Computed values

1. HfZr2N [C2221], spin-orbit: if heavy: Eliashberg theory (on r²SCAN's linear response, with PBEsol's spin-orbit correction) superconducting temperature by isotropic Eliashberg theory 0.0 K, superconducting temperature by anisotropic Eliashberg theory in r2SCAN, with any correction for spin-orbit coupling 0.0 K, electron-phonon coupling λ 0.23, logarithmic mean energy of the phonons that couple in r2SCAN, with any correction for spin-orbit coupling 16.6 meV, Sommerfeld coefficient γ in r2SCAN, with any correction for spin-orbit coupling 3.74 mJ/(mol K²), product of λ and the phonons' mean square energy in r2SCAN, with any correction for spin-orbit coupling 139 meV²
2. PrIr₃Be₂ [P6/mmm, #191]: r²SCAN ratio of the second-greatest to the greatest of the three principal plasma energies 0.58, share of sunlight that a flat surface absorbs 30 %, transmittance of daylight through a film 10 nm thick 31 %, plasmonic quality −ε1/ε2 at 633 nm 1.26, reflectance at 633 nm 76 %, contrast of the reflectance between polarisations at 633 nm 12 points
3. Sc₄GeS₂ [Cmcm, #63]: r²SCAN energy of formation -1.5 eV per atom
4. Ga₂Al₄O₉ [P3̄c1, #165]: r²SCANh volume 9 Å³ per atom
5. CuAlTeS [I2₁2₁2₁, #24]: HSE computed least direct gap 1.85 eV, computed band gap with spin-orbit coupling 1.73 eV, density 4.53 g/cm³, energy above competing phases 66 meV/atom
6. Bi4ZnO9 [P2/c]: r²SCAN bulk modulus 87 GPa
7. IrSbSe4 [P21/c]: r²SCAN+rVV10 energy of formation -0.2 eV per atom
8. Au₄GeO₄ [P4₂/n, #86]: r²SCAN energy of formation -0.5 eV per atom
9. MnZrO₃ [R3c, #161], temperature: 300, grain: 20: Boltzmann equation in r²SCAN+U (remark: without scattering by spins) mean lattice thermal conductivity at 300 K by the Boltzmann equation in r2SCAN+U 7.15 W/(m K), lattice thermal conductivity in its worst direction at 300 K by the Boltzmann equation in r2SCAN+U 6.91 W/(m K), ratio of the best direction's lattice thermal conductivity to the worst's at 300 K by the Boltzmann equation in r2SCAN+U 1.10, mean lattice thermal conductivity in grains of 20 nm at 300 K by the Boltzmann equation in r2SCAN+U 3.04 W/(m K)
10. Ti2WIn [P4/mmm]: r²SCAN net moment 0.0 μB per atom
11. CrThN2 [P4/mmm]: r²SCAN largest atomic moment 2.08 μB, magnetisation 0.00 T, size of the spin polarisation at Fermi level 0.00 %, lead of parallel spins over the best other order -220 meV per magnetic atom
12. Mg₂SnSiN₄ [I4̄2m, #121]: r²SCAN density 4.33 g/cm³, energy above competing phases 74 meV/atom, cohesive energy 4.67 eV/atom
13. Zr₄Rh₇Si₆ [Im3̄m, #229]: r²SCAN density 8.03 g/cm³, energy above competing phases 7 meV/atom, cohesive energy 6.30 eV/atom, states at Fermi level 0.32 per eV per atom
14. HgCdS2 [P3m1]: HSE06, with r²SCAN's spin-orbit correction computed band gap in the photodiode 1.15 eV
15. TlAs [C2/m, #12]: r²SCAN density 8.11 g/cm³, energy above competing phases 22 meV/atom, cohesive energy 2.49 eV/atom, states at Fermi level 0.28 per eV per atom
16. SrPd3O6 [Cmmm], temperature: 300, mass of: Sr, mass: 300.0: Boltzmann equation in r²SCAN, with Sr's mass set to 300 (remark: without scattering by electrons) lattice thermal conductivity along b at 300 K by the Boltzmann equation in r2SCAN, with one element's mass changed 25.63 W/(m K), lattice thermal conductivity along c at 300 K by the Boltzmann equation in r2SCAN, with one element's mass changed 36.15 W/(m K)